{"compound": "Fe2Co2Ni3", "space_group": "Cmmm", "method": "hybrid DFT (HSE06)", "calculated bandgap [eV]": 0.0}
{"compound": "MgPb3S3Se", "space_group": "R3m", "system": "+4.5% biaxial strain in the (0001) plane", "method": "AM05", "calculated bandgap [eV]": 0.5}
{"compound": "Sn3ZrS3Se5", "space_group": "Cm", "method": "HSE06+D3(BJ)", "calculated bandgap [eV]": 0.6}
{"compound": "AgIn5", "space_group": "Cmmm", "system": "-0.8% biaxial strain in the (100) plane", "method": "DFT (r2SCAN)", "calculated bandgap [eV]": 0.0}
{"compound": "SrAg2SiS3Se", "space_group": "P1", "method": "TASK", "calculated bandgap [eV]": 1.7}
{"compound": "scheelite-type KTcO4", "system": "-1.6% biaxial strain in the (001) plane", "method": "DFT (LDA)", "calculated bandgap [eV]": 3.4}
{"compound": "intermetallic Ti2CoCuAl4", "space_group": "R-3m", "method": "PBEsol+DMFT", "calculated bandgap [eV]": 0.0}
{"compound": "PbAg2GeS3Se", "space_group": "P21", "method": "B1WC", "calculated bandgap [eV]": 1.9}
{"compound": "In4CuO7", "space_group": "C2/m", "system": "at 4 GPa", "method": "DFT (LDA)", "calculated bandgap [eV]": 0.0}
{"compound": "Si6C5Sn", "space_group": "P3m1", "system": "at 1.5 GPa", "method": "HSEsol", "calculated bandgap [eV]": 0.0}
{"compound": "Cu2HgSiO4", "space_group": "Pmn21", "method": "hybrid DFT (HSE06)", "calculated bandgap [eV]": 0.2}
{"compound": "C20H10N4S2", "space_group": "P-1", "method": "B3LYP", "calculated bandgap [eV]": 1.6}
{"compound": "SnMoS4", "system": "sheet, +0.8% biaxial strain in its plane", "method": "DFT (PBEsol)", "remark": "doubtful: the gap is so narrow that the bands may be crossed or inverted", "calculated bandgap [eV]": 0.0}
{"compound": "Li2HgSiSe3Te", "space_group": "Cc", "method": "r²SCANh", "calculated bandgap [eV]": 1.9}
{"compound": "Cd2SnS2Te", "space_group": "P3m1", "system": "on the lattice of Pb2SnS2Te", "method": "DFT (PBEsol)", "remark": "doubtful: the gap is so narrow that the bands may be crossed or inverted", "calculated bandgap [eV]": 0.0}
{"compound": "ScSb3Se6", "space_group": "R-3m", "method": "hybrid DFT (HSE06)", "calculated bandgap [eV]": 0.4}
{"compound": "C6H4IN3", "space_group": "Fdd2", "method": "DD-r²SCANH+SOC", "calculated bandgap [eV]": 4.9}
{"compound": "Mg3SSe2", "space_group": "Immm", "method": "TPSS", "calculated bandgap [eV]": 2.2}
{"compound": "titanium gallium oxide (Ti6Ga2O)", "space_group": "Fm-3m", "method": "hybrid DFT (HSE06)", "calculated bandgap [eV]": 0.4}
{"compound": "HfZr2CoNi2Al3", "space_group": "Amm2", "system": "+1% biaxial strain in the (001) plane", "method": "DFT (r2SCAN)", "calculated bandgap [eV]": 0.0}
{"compound": "potassium silver bromide (K2AgBr7)", "space_group": "I4/mmm", "method": "MS1", "calculated bandgap [eV]": 1.0}
{"compound": "intermetallic FeCo3Pd", "space_group": "P1", "system": "Cm order", "method": "PBEsol+DMFT", "calculated bandgap [eV]": 0.0}
{"compound": "BaCF", "space_group": "C2/m", "method": "BLYP+D3", "calculated bandgap [eV]": 3.6}
{"compound": "tantalum selenide (Ta2Se3)", "space_group": "P21/m", "system": "-1.5% biaxial strain in the (100) plane", "method": "HISS", "calculated bandgap [eV]": 0.0}
{"compound": "stannite Cu2HgSnSe4", "system": "+2.4% biaxial strain in the (001) plane", "lab value": "unstrained Cu2HgSnSe4 (stannite, I-42m): band gap 0.17 eV (300 K, direct)", "method": "DFT (LDA)", "calculated bandgap [eV]": 0.0}
{"compound": "magnesium vanadium oxide (MgV2O5)", "space_group": "Cmcm", "system": "at 12 GPa", "method": "hybrid DFT (HSE06)", "calculated bandgap [eV]": 3.4}
{"compound": "LiLa2O3H", "space_group": "Immm", "method": "hybrid DFT (HSE06)", "calculated bandgap [eV]": 3.2}
{"compound": "Sc4CSb2", "space_group": "I4/mmm", "method": "hybrid DFT (HSE06)", "calculated bandgap [eV]": 0.0}
{"compound": "Ba3SSe2", "space_group": "P-3m1", "system": "+2% biaxial strain in the (11-20) plane, other dimensions held", "method": "evGW0@PBEsol", "calculated bandgap [eV]": 3.5}
{"compound": "aluminum scandium indium nitride (Al3Sc2In2N7)", "space_group": "I4/mmm", "method": "B1WC", "calculated bandgap [eV]": 1.7}
{"compound": "InGeP", "space_group": "P3m1", "system": "-1.5% biaxial strain in the (0001) plane", "method": "B1WC", "calculated bandgap [eV]": 1.0}
{"compound": "C2H3AuClN", "space_group": "P21/m", "system": "at 1 GPa", "method": "HSE06+D3(BJ)", "calculated bandgap [eV]": 4.3}